formula  symmetry  case  theory  result
TaBi2O5Br  No. 12  -  r2SCANh  calculated smallest direct band-gap energy Eg,dir 3.02 eV; density 6.94 g/cc; E_hull (compound itself excluded from the hull) 195 meV/atom
KAg2NbS4  I-42m  -  r2SCAN+rVV10  density 4.09 g/cc; E_hull (compound itself excluded from the hull) 34 meV/atom; cohesive energy 4.11 eV per atom
PtRb2As2  No. 14  -  r2SCAN meta-GGA  volume per atom 39.7 Å3/atom
V3Mg2O6  No. 12  -  r2SCAN+rVV10  formation enthalpy -2.74 eV per atom
Nb3GdTe6  No. 8  -  r2SCAN meta-GGA  volume per atom 29.0 Å3/atom
LiInS2  Cm  -  DD-RSH-CAM with spin-orbit coupling  calculated difference between the lowest direct and fundamental band gaps (E_dir − Eg) in DD-RSH-CAM 0.00 eV
Mo4WN3  No. 187  -  r2SCAN meta-GGA  formation enthalpy -0.37 eV per atom
CrHfSi  No. 62  spin polarisation off  r2SCAN meta-GGA  shear modulus G 109 GPa; tensile modulus 274 GPa